The V_O–Cl_O complex in baddeleyite (zirconium(IV) oxide) (charge +2, spin 1/2, on the O site with 3 Zr at a mean 2.09 Å and the O site with 3 Zr at a mean 2.09 Å, about C1 symmetry, nucleus: O with 3 Zr at 2.10 to 2.14 Å, 4.71 Å from the atom with the most spin) was studied in r²SCAN on HSE06 geometries, where its quadrupolar coupling constant χ of oxygen-17 equals 0.63 MHz and its Voronoi spin population of the atom equals 0.041 electrons.

Within PBEsol on HSE06 geometries, a Lu_Hf center in monoclinic hafnium(IV) oxide (charge +1, spin 1, about C1 symmetry, nucleus: O with 3 Hf at 2.05 to 2.15 Å, 2.66 Å from the atom with the most spin) (remark: a lower, rearranged state exists; the sign means little, as η is near 1) is found to have a quadrupolar coupling constant χ of oxygen-17 of -0.64 MHz.